Crystal & System & Method & Result \\
\hline
electron ionization of gaseous CF$_3$CH$_2$CF$_3$ with neutral loss of CF$_3$CH$_2$ to leave CF$_3$⁺ and 2 free electrons & parent molecule: 1,1,1,3,3,3-hexafluoropropane & r2SCAN-D4//ωB97X-D3(BJ) & thermochemical threshold energy at 0 K 12.93 eV \\
polar orthorhombic (Pca21) HfO2 with Ti on 6.25% of the cation sites & (111) film at -1% biaxial strain, one quasi-random Hf30Ti2O64 cell, single domain, axis 1 the long one and 3 along the polarization as counted from fluorite & r2SCAN+rVV10 & clamped-ion piezoelectric constant e33 0.64 C/m²; internal-strain part of the piezoelectric constant e33 -2.23 C/m²; clamped-ion elastic constant C33 466 GPa \\